Simulation summary

ordered Mg$_{0.2}$Zn$_{0.8}$S (space group #82) | PBEsol | bulk modulus K 74 GPa
CsKPF6 (space group P3m1) | r²SCAN (remark: doubtful: it relaxed to a cell whose proportions differ from the given one's by over 8%) | mean atomic volume 16.3 Å3/atom
Ba$_{2}$CdF$_{2}$Te$_{2}$ (space group #115) | PBEsol | low-frequency dielectric constant 12.7
LiTaOsPb (space group F-43m) | PBEsol | directional harmonic mean hole mass ⟨1/m$_{h}$*⟩⁻¹ 0.479 m₀ | polycrystalline shear modulus in the Voigt-Reuss-Hill approximation 64.66 GPa | Young's modulus E in the Hill approximation 172.7 GPa | single-crystal elastic constant C11 233.4 GPa | single-crystal elastic constant C12 145.5 GPa
Al$_{4}$Cu$_{2}$IrRu (space group #156) | PBEsol | electronic DOS in a window of about ±0.2 eV centered on the Fermi energy 0.457 states/eV per atom | polycrystalline shear modulus in the Voigt-Reuss-Hill approximation 48.35 GPa | Young's modulus E in the Hill approximation 131.6 GPa | single-crystal elastic constant C11 237.6 GPa | single-crystal elastic constant C12 123.8 GPa | single-crystal elastic constant C13 105.1 GPa
O$_{4}$SiTi (space group #82) | PBEsol (remark: doubtful) | electron effective mass 3.62 m₀
CdPt (space group #129) | PBEsol (remark: doubtful) | mean carrier speed at the Fermi energy 6.910 10⁵ m/s
Tl2SnZn2Te4 (space group C2/m) | optB88-vdW | theoretical minimum direct band gap 0.706 eV
BrF$_{3}$PdRbTl (space group #6) | SevenNet-l3i5 (machine-learned potential) | polycrystalline shear modulus in the Voigt-Reuss-Hill approximation 5.88 GPa | Young's modulus E in the Hill approximation 15.40 GPa | highest zone-center phonon frequency of the computed cell 444.3 cm-1 | Rb$_{2}$PdF$_{3}$Br–Tl$_{2}$PdF$_{3}$Br mixing energy (Amm2 endmembers as reference) -3.163 meV/atom | polycrystalline Poisson's ratio ν (Hill average) 0.310 | longitudinal sound speed in the polycrystalline material 2.027 km s⁻¹
ordered Mg$_{0.2}$Zn$_{0.8}$S$_{0.8}$Te$_{0.2}$ (space group #160) | r²SCAN | mean atomic volume 21.9 Å3/atom
MgCa2F6 (space group P-31m) | N12-SX | theoretical E$_{g}$ 9.26 eV
AuBiTe$_{2}$ (space group #166) | r²SCAN (remark: without LO-TO splitting) | highest Γ-point phonon frequency 122 cm-1
ordered LaAlSe$_{0.5}$S$_{1.5}$ (space group #6) | r²SCAN (remark: doubtful: the cell and its end members may not have kept one structure) | LaAlSe$_{2}$–LaAlS$_{2}$ mixing energy (P21/m endmembers as reference) 14.70 meV/atom
Au4Te2SeS (space group Cm) | PBEsol | D$_{calc}$ 9.994 g/cc | average nearest-neighbour interatomic distance 2.550 angstrom | a-axis lattice constant 11.53 angstrom | lattice constant b 4.066 angstrom | c-axis lattice parameter 8.183 angstrom | interaxial angle β in the conventional cell 91.33 deg
ZnCdH2O2F2 (space group Pm) | SevenNet-0 (machine-learned potential) | min. optical phonon freq. at Γ (imag. as negative) 61.43 cm-1
tetragonal PbTiO3 (space group P4mm), +1.5% biaxial strain in the (110) plane | PBEsol on HSE06 bands + spin-orbit coupling | hole mobility μ$_{h}$ at 300 K (averaged over directions) 54.94 cm² V⁻¹ s⁻¹ | μ$_{p}$ (∥ strained plane, avg., 300 K) 47.84 cm² V⁻¹ s⁻¹ | μ$_{h}$ (300 K, perpendicular to the strained plane) 69.13 cm² V⁻¹ s⁻¹
Ga$_{2}$Ru (space group #123) | r2SCAN+D3(BJ) | theoretical E$_{g}$ 0.00 eV [expt.: Ga2Ru (Fddd): band gap = 0.42 eV (thermal gap)]
RbTaSI4 (space group C2) | HSE06+D3 | mean atomic volume 39.0 Å3/atom
As$_{2}$Ga$_{4}$SeSn (space group #121) | HSE06 | mean atomic volume 25.0 Å3/atom
ordered Sn$_{0.5}$Ge$_{0.5}$S (space group #6) | TASK | directional harmonic mean hole mass ⟨1/m$_{h}$*⟩⁻¹ 0.315 m₀
ordered Zr$_{0.5}$Ti$_{0.5}$Si (space group #38) | PBEsol | min. optical phonon freq. at Γ (imag. as negative) 176.2 cm-1 | electron-phonon coupling parameter 0.147 | electron mean free path at 300 K 17.19 nm
TaNbAsBi (space group Pmm2) | PBEsol | polycrystalline shear modulus in the Voigt-Reuss-Hill approximation 69.06 GPa | Young's modulus E in the Hill approximation 179.4 GPa | polycrystalline Poisson's ratio ν (Hill average) 0.299 | longitudinal sound speed in the polycrystalline material 4.531 km s⁻¹ | shear sound speed (polycrystalline) 2.428 km s⁻¹ | elastic Debye temperature θ$_{D}$ 298.6 K
CuNb$_{2}$Ru (space group #123) | PBEsol | single-crystal elastic constant C13 187.8 GPa | single-crystal elastic constant C33 310.0 GPa | single-crystal elastic constant C44 113.7 GPa | polycrystalline Poisson's ratio ν (Hill average) 0.351 | longitudinal sound speed in the polycrystalline material 5.665 km s⁻¹ | shear sound speed (polycrystalline) 2.711 km s⁻¹
Au$_{2}$GeS$_{2}$Se$_{2}$Sr (space group #5) | r²SCAN (remark: doubtful: it relaxed to a cell whose proportions differ from the given one's by over 8%) | ε$_{∞}$ (isotropic average) 6.065 | orientationally averaged refractive index in the long-wavelength limit 2.463
Hg3Zn4Te7 (space group I-4m2) | r²SCAN (remark: without LO-TO splitting) | highest Γ-point phonon frequency 186 cm-1
FNa$_{3}$Te (space group #221), (001)-plane biaxial strain: -0.8% | HSE06+BSE | refractive index at λ = 589 nm from the Bethe–Salpeter equation 2.389
MgHg3Te4 (space group P-43m) | HISS | mean atomic volume 34.3 Å3/atom
CdCuPt$_{2}$ (space group #99) | r²SCAN | (ρλ)_ab 7.669 10⁻¹⁶ Ω m² | c-axis resistivity–mean free path product 12.21 10⁻¹⁶ Ω m²
ordered InP$_{0.75}$As$_{0.25}$ (space group #156) | PBEsol+D3 | min. optical phonon freq. at Γ (imag. as negative) 36.16 cm-1
Sc3Y2Al2N7 (space group R-3m) | HSE06 | mean atomic volume 11.3 Å3/atom
C$_{3}$HfZr$_{2}$ (space group #156), under biaxial strain of +1.6% in the (0001) plane, other dimensions fixed | HSE06 | theoretical minimum direct band gap 0.924 eV | strain energy E$_{s}$ 9.111 meV/atom | avg. in-plane stress (+ = tension) 5.468 GPa
BaCu$_{4}$La (space group #191) | PET-OMat-S (machine-learned potential) | polycrystalline shear modulus in the Voigt-Reuss-Hill approximation 16.64 GPa | Young's modulus E in the Hill approximation 44.89 GPa | single-crystal elastic constant C11 77.38 GPa | single-crystal elastic constant C12 49.80 GPa | single-crystal elastic constant C13 32.96 GPa | single-crystal elastic constant C33 65.69 GPa